When MgCo4O8 (C2/m, #12) is calculated with r2SCAN+U, the hole effective mass along a is 2.6 m₀, the m_h* (⊥ ab plane) is 4.4 m₀ and the m_h* along b is 6.8 m₀.

When Ag2Sc2PaS6 (C2/m, #12) is calculated with r2SCAN, the hole eff. mass (2° from a) is 6.6 m₀ and the m_h* along b is 6.9 m₀.

We ran r2SCAN+rVV10 on Fr2PdI2Cl4 (I4/mmm, #139) and found that its hole eff. mass (ab plane) is 1.8 m₀ and its effective hole mass along the crystallographic c axis is 1.2 m₀.

When CsTmBeSe3 (P2_1/m, #11) is calculated with r2SCAN+rVV10, the m_h* along b is 0.26 m₀ and the hole effective mass along a is 4.1 m₀.

When MgCoMn3O8 (R-3m) is calculated with r2SCAN+U, the hole eff. mass (ab plane) is 4.0 m₀ and the effective hole mass along the crystallographic c axis is 3.6 m₀.

When Ba3Pb2(BO3)3Cl (C222_1, #20) is calculated with r2SCAN, the effective hole mass along the crystallographic c axis is 0.87 m₀, the hole effective mass along a is 1.2 m₀ and the m_h* along b is 1.7 m₀.

When Ag2MgSnS4 (I-4, #82) is calculated with r2SCAN, the hole eff. mass (ab plane) is 1.6 m₀ and the effective hole mass along the crystallographic c axis is 0.82 m₀.

When Sr(NH3)2I2 (C2/m) is calculated with r2SCAN+rVV10, the hole mass 19° off [101] is 0.93 m₀, the m_h* along b is 4.6 m₀ and the hole mass 24° off [10−1] is 14 m₀.

We ran r2SCAN+rVV10 on C12H8B2I2 (C2/m, #12) and found that its hole effective mass at 9° from the normal to the ab plane is 1.7 m₀, its m_h* along b is 3.1 m₀ and its hole eff. mass (9° from a) is 4.5 m₀.

When TlCdBr2F (P2_1/m, #11) is calculated with r2SCAN+rVV10, the m* of holes at 4° from the c-axis is 0.96 m₀, the m_h* along b is 5.0 m₀ and the hole effective mass at 4° from the a* axis is 7.2 m₀.

We ran r2SCAN+rVV10 on C6H12N2O4Pd (P-1, #2) and found that its hole eff. mass (4° from a) is 33 m₀ and its hole effective mass at 6° from the normal to the ac plane is 37 m₀.

We ran r2SCAN+U on Ba2Co(BO3)2 (C2/m, #12) and found that its m_h* along b is 7.3 m₀ and its hole effective mass at 7° from the normal to the ab plane is 33 m₀.

We ran r2SCAN on CaTi(PO4)2 (C2/m, #12) and found that its m_h* along b is 1.7 m₀ and its hole mass 20° off [10−1] is 3.1 m₀.

When C24H32N6NiO12 (P-1, #2) is calculated with r2SCAN+rVV10, the effective hole mass along the crystallographic c axis is 2.8 m₀ and the hole effective mass at 3° from the normal to the ac plane is 14 m₀.

We ran r2SCAN on HgPdF5 (C2/c) and found that its effective hole mass along the crystallographic c axis is 0.36 m₀.

We ran r2SCAN+U on MnTiO3 (C2/m) and found that its m_h* along b is 3.1 m₀, its hole eff. mass (17° from a) is 8.9 m₀ and its hole effective mass at 17° from the normal to the ab plane is 21 m₀.